DFT results

When an H atom (of a hydroxyl; nearest O at 0.968 and 2.64 Å; its O has Ga at 2.03 Å (which has 5 O), In at 2.26 Å (6 O), Zn at 2.38 Å (5 O)) at interstitial H (charge +1; as a hydroxyl; nearest metals Ga at 2.5 Å, Zn at 2.7 Å, Zn at 2.7 Å, In at 2.8 Å and Zn at 2.8 Å) in InGaZnO₄ quenched into the amorphous state at 3 K ps⁻¹ is calculated with HSE06 on r2SCAN geometries (remark: such values missed their lab check, which had only other elements; a learned potential made the glass), the ²H C_Q is 0.301 MHz and the quadrupolar asymmetry is 0.02.